When gaseous AlF2(NH2) (name: amidodifluoroaluminium) is calculated with ωB97X-D3(BJ), the Al-F distance (center to ligand) is 1.647 Å, the Al-N distance is 1.749 Å, the F-Al-F angle is 119 degrees and the F-Al-N angle is 121 degrees.